Computed values

PBEsol gives V(Mg)^{×} (site 1 of 3) in Mg3TiRh4 (space group P4/mmm) (calculated in a cell of 32 atoms) a density of states within about 0.4 eV of the Fermi level of 0.505 states/eV per atom. r²SCAN+D3(BJ) gives Cl(S) (site 2 of 4) in ZrMo3S8 (space group Imm2) (site fraction 1/16) a density of states within about 0.4 eV of the Fermi level of 0.238 states/eV per atom. SOGGA gives As(P) (4-fold site) in LaRh2P2 (space group Fmmm) (site fraction 1/12) a density of states within about 0.4 eV of the Fermi level of 0.420 states/eV per atom. MS-PBEl gives Ta4Se7S (space group Cm) a density of states within about 0.4 eV of the Fermi level of 0.493 states/eV per atom.